Q: What does RPBE ΔSCF on r2SCAN+rVV10 geometries give for a surface Mo atom (bonded to O and 10 Mo; 1.2 Å below the surface's top heavy atom; one of 8 alike) of Mo(110)-(2×1) with 0.5 ML of O in threefold hollow sites?
A: The core-level Mo 3d5/2 binding energy (from the Fermi level, calibrated to one measured line) is 228.00 eV and the core-level Mo 3d5/2 binding-energy shift (relative to the substrate's own line) is 0.11 eV.